Computed values

With r²SCAN, we obtain for Na$_{6}$OTe$_{2}$ (space group P-3m1, #164) an energy separation between the two highest valence bands of 0.00 eV.